Computed values

1. IGZO (InGaZnO4) (space group P2/m), (O_i + Al_Ga) complex, ordered cations, spin moment of 1 μB in the -1 charge state and 0 μB in the -2 charge state, with the -2 state in a metastable geometry: DFT-r2SCAN (remark: one charge is never the lowest (negative U); the pair isn't bound at some charges; such energies were too low in their lab check) vertical defect-to-conduction-band transition energy, initial charge -2 1.22 eV, vertical photoluminescence energy for hole capture at charge -2 0.57 eV
2. rutile (titanium dioxide), Ni_Ti, μ_tot(q = 0) = 0 μB, μ_tot(q = -1) = 1 μB: HISS (remark: the same atoms are lower as another defect; the spin is unsure; a lower electronic state was found; depends on the cell's size; the host also self-traps holes; such values missed their lab check) vertical optical transition energy for hole ionization at q = 0 1.79 eV